According to r2SCAN+SOC, tetragonal Zr2Co2Au in P4/mbm, no. 127 has a magnetic anisotropy constant of 0.24 MJ/m³ and a magnetic anisotropy energy of 0.060 meV per magnetic atom.